Calculated properties

Compound, System, Functional, Remark, Result
GaF3(01-12) with one added GaF3 unit, "ligand transfer F* + SiCl2(CH3)2 → Cl* + SiFCl(CH3)2, which hands Cl to the added Ga atom (originally bonded to 6 F), 2.01 nm² cell", HSE06-D3(BJ)//r2SCAN+rVV10, not checked against measurements; the product has a lower form, reaction energy (from the separated reactants to the separated products) -0.51 eV
amorphous In-Zn-O with In:Zn = 1:2, "In atom (bonded to 6 O; 2.59 Å from the defect) at interstitial H (charge -1; as a hydroxyl; nearest metals In at 2.5 Å, In at 2.6 Å, In at 2.8 Å, In at 2.9 Å and In at 3.3 Å)", LAK on r2SCAN geometries, "such values missed their lab check, which had only other elements; a learned potential made the glass; metals trap two of the electrons, and in HSE06 such forms are almost never as stable as charge +1; includes a lasting rearrangement of the glass; the sign means little, as η is near 1", quadrupole coupling C_Q of ¹¹⁵In -158 MHz
elementary step H2* → 2 H* on the Co/Si-terminated (100) surface of CoSi bearing 17.9 preadsorbed H per nm², 1.17 nm² of surface per periodic cell, RPBE//rev-vdW-DF2, getting through the layer probably has a higher barrier; it binds differently on the clean surface, "energy of the transition state less that on the clean surface, both relative to the gas 0.32 eV"
the reaction Ir(CH2CHCH2)(CO)3* → Ir(CH2CHCH)(CO)3* + H* on Ir(111) precovered with 5.6 NH per nm², 1.61 nm² cell, optB88-vdW//rev-vdW-DF2, "the same calculation in rev-vdW-DF2 missed its lab check on clean surfaces' barriers; the layer has a lower arrangement that the search missed; the barrier may be far too high, as the path may not begin at the reactant's lowest pose; the layer rearranges into a higher form than its reference, and a lower one may exist; the search may have missed a lower arrangement of the layer", energy of the transition state relative to the gas-phase reactant -1.92 eV
amorphous SiO2 surface with 4.1 OH groups per nm², "loss peak (mostly the O-H stretch of hydrogen-bonded OH bonded to Si) in the infrared difference spectrum (after less before, reacting groups only, field normal to the surface, 20 cm-1 line width) of the step O-H* + (O)2Hf(NEtMe)2* → (O)3Hf(NEtMe)* + HNEtMe (earlier: Hf(NEtMe)4 binds at O-H and loses NEtMe as HNEtMe, then the grafted group loses NEtMe as HNEtMe to another O-H), cell covering 1.5 square nanometres", r2SCAN+rVV10, "such values missed their lab check in r2SCAN+rVV10; one small patch, and a learned potential made the glass; the product may have lower forms", harmonic wavenumber 3602 cm-1
bare Pt(111) surface, "surface Pt atom (bonded to H and 9 Pt; level with the adsorbate-free surface's top heavy atom; one of 6 alike) beside reacted B2H6 (split into B2H3 (on Pt) and 3 × H (on Pt)), adsorbate coverage of 0.94 per nm²", RPBE ΔSCF on r2SCAN+rVV10 geometries, "its lab check passed, but had no case like this; other products may be lower", "core-level Pt 4f7/2 binding energy (from the Fermi level, calibrated to one measured line) 70.89 eV; core-level Pt 4f7/2 binding-energy shift (relative to the substrate's own line) -0.17 eV"
"O2 adsorbed on Cl-terminated Ge(111), with one Cl on each top Ge atom", "molecular adsorption, coverage 0.80 nm⁻²", r2SCAN+rVV10, -, net Bader charge on the adsorbate -0.01 e; vacuum level shift on adsorption 0.00 eV; magnitude of the adsorbate's Hirshfeld spin moment 2.00 μB
amorphous In-Ga-Zn-O (In:Ga:Zn = 4:1:1), "In atom (with a share of the trapped electrons; neighbours O at 2.07, 2.21, 2.21, 2.38 and 2.42 Å; nearest metal Ga at 2.86 Å; 1.81 Å from the defect) at an O vacancy with one H 3.7 Å away (charge -1; as H on metal; the missing O was bonded to 4 In; the metals nearest to the vacant site are Ga at 1.7 Å, In at 1.7 Å, In at 1.8 Å, In at 3.2 Å and Zn at 3.6 Å)", HSE06 ΔSCF on r2SCAN geometries, "not checked against measurements; a learned potential made the glass; it may ionize in a larger cell; metals trap two of the electrons, and in HSE06 such forms are almost never as stable as charge +1; without the cell's charged background, about 0.2 eV higher per unit of positive charge", core-level In 3d binding-energy shift (relative to its element's mean in the defect-free film) -0.17 eV